Computed values

Crystal; Space group; Functional; Remark; Energy of mixing from PdTe2 and HfTe2 in the P-3m1 structure [meV/atom]
rhombohedral HfPd₂Te₆; R3̄; PET-OMAD-S (machine-learned potential); doubtful: the cell and its end members may not have kept one structure; 122.2